VCoB3 [Cmcm] / r2SCAN meta-GGA / D_calc: 6.14 g cm⁻³ / energy relative to competing phases: -4 meV/atom / cohesive energy per atom: 6.19 eV atom⁻¹ / DOS(EF): 0.34 per eV per atom
Ga21Si2As21 [P1] / r2SCANh / D_calc: 5.19 g cm⁻³ / energy relative to competing phases: 26 meV/atom
PbGaF₇ [P2₁, #4] / r2SCAN+rVV10 / D_calc: 6.16 g cm⁻³ / energy relative to competing phases: 30 meV/atom / cohesive energy per atom: 3.82 eV atom⁻¹
YZr2Nb4Ge2Si2 [Immm] / r2SCAN meta-GGA / D_calc: 6.70 g cm⁻³ / cohesive energy per atom: 5.99 eV atom⁻¹ / DOS(EF): 0.77 per eV per atom
LuAu₃O₆ [P3₁21, #152] / r2SCAN meta-GGA / D_calc: 10.40 g cm⁻³ / energy relative to competing phases: 15 meV/atom / cohesive energy per atom: 4.26 eV atom⁻¹
AgAsSe [Pnma, #62] / r2SCAN+rVV10 / D_calc: 5.78 g cm⁻³ / energy relative to competing phases: 48 meV/atom / cohesive energy per atom: 3.04 eV atom⁻¹
CaBi₇V₈O₃₂ [P1, #1], no spin / r2SCAN meta-GGA / D_calc: 6.35 g cm⁻³ / cohesive energy per atom: 5.22 eV atom⁻¹
SrO₂ (strontium peroxide) [Pna2₁, #33] / r2SCAN meta-GGA / D_calc: 4.50 g cm⁻³ / energy relative to competing phases: -100 meV/atom / cohesive energy per atom: 4.59 eV atom⁻¹ [measured: SrO2 (tetragonal, I4/mmm): density = 4.78 g/cm³ (298 K)]